Calculations on Ag2 Mg1 Si2 Sr1 [P3̄m1] with TM yield a density of states within about 0.2 eV of the Fermi energy of 0.401 states/eV per atom.

With LDA (VWN), we obtain for Pd5 Se2 Sn1 [I4/mmm] a density of states within about 0.2 eV of the Fermi energy of 0.412 states/eV per atom.